Calculated properties

| Compound | Symmetry | observed | Theory | Result |
|---|---|---|---|---|
| Cs15KLi16Co7O28(CO4) | P1 | - | r2SCAN+U | theoretical density 4.41 g cm⁻³; energy above the lowest-energy combination of other phases 34 meV/atom |
| BaSrSb | I4/mmm | - | r2SCAN+rVV10 | theoretical density 4.76 g cm⁻³; energy above the lowest-energy combination of other phases -10 meV/atom; E_coh per atom 3.43 eV per atom; total density of states (TDOS) at EF 0.23 per eV per atom |
| Mn5O8 | C2/m | density 4.85 g/cm³ (monoclinic, 293 K) | r2SCAN+U | theoretical density 4.89 g cm⁻³; energy above the lowest-energy combination of other phases 0 meV/atom |
| CaMgSi | P-62m | - | r2SCAN | theoretical density 2.26 g cm⁻³; E_coh per atom 3.31 eV per atom |